DFT results

r²SCAN-D4/SMD//B3LYP-D4 predicts that the aqueous cleavage of the As-O bond of As(OH)2-OAs(OH)2 (a cluster model of the native oxide of a III-V compound of As) by F⁻ (3 further explicit waters, etchant at 1 mol/L, associative path) (remark: this method missed its lab check; the change with temperature is unreliable) has a log10 of the Eyring rate per bond in s⁻¹ (80 °C, 1 mol/L of etchant) of 3.7.